{"compound": "Ti2C", "space_group": "I41/amd", "system": "Ge substitutional on C (Ge_{C}), 1 in 8", "method": "MACE-MPA-0 (machine-learned potential)", "energy of substitution [eV]": 3.07}
{"compound": "ZnK3F6", "space_group": "I4/m", "system": "Cs substitutional on K (Cs_{K}) (8-fold site), 1 in 9", "method": "DFT-r2SCAN", "energy of substitution [eV]": 0.01}
{"compound": "In3Au7", "space_group": "P-3c1", "system": "Cu substitutional on Au (Cu_{Au}) (next to 7 Au and 3 In), 1 in 42", "method": "DFT-r2SCAN", "energy of substitution [eV]": 0.13}
{"compound": "Ni3Pt", "space_group": "P63/mmc", "system": "Mn substitutional on Ni (Mn_{Ni}), 1 in 18", "method": "DFT-r2SCAN", "energy of substitution [eV]": -1.03}
{"compound": "Ru3Cr", "space_group": "P-6m2", "system": "Mo substitutional on Cr (Mo_{Cr}), 1 in 9", "method": "DFT-HSE06", "remark": "doubtful: the cells may differ in a second way, such as a distortion that only some of them made, so their differences needn't come from the stated change", "energy of substitution [eV]": -1.57}
{"compound": "SnHfS4", "space_group": "C2/m", "system": "Cl substitutional on S (Cl_{S}) (next to 2 Hf and 1 Sn), 1 in 24", "method": "SevenNet-l3i5+D3(BJ) (machine-learned potential)", "energy of substitution [eV]": -0.90}
{"compound": "Al3CuAg3", "space_group": "I4mm", "system": "Li substitutional on Ag (Li_{Ag}) (next to 4 Ag, 5 Al and 4 Cu), 1 in 15", "method": "DFT-PBEsol", "energy of substitution [eV]": -0.45}
{"compound": "AsP", "system": "Pb substitutional on As (Pb_{As}) in a sheet, 1 in 16", "method": "DFT-r2SCAN", "energy of substitution [eV]": 1.17}
{"compound": "RuMoNb2", "space_group": "Fm-3m", "system": "Pb substitutional on Mo (Pb_{Mo}), 1 in 8", "method": "DFT-PBEsol", "energy of substitution [eV]": 2.49}
{"compound": "Zr6HfSc", "space_group": "Amm2", "system": "vanadium substitutional on Hf, 1 in 4", "method": "DFT-HSE06", "energy of substitution [eV]": 1.29}
{"compound": "Ga3InBa2Ge4", "space_group": "P-4m2", "system": "Zn substitutional on In (Zn_{In}), 1 in 4", "method": "DFT-HSE06", "remark": "doubtful: it includes the strain energy of another functional's geometry", "energy of substitution [eV]": -0.31}
{"compound": "delafossite CuYO2", "space_group": "R-3m", "system": "Au substitutional on Cu (Au_{Cu}), 1 in 7", "method": "r²SCAN+rVV10", "energy of substitution [eV]": 0.63}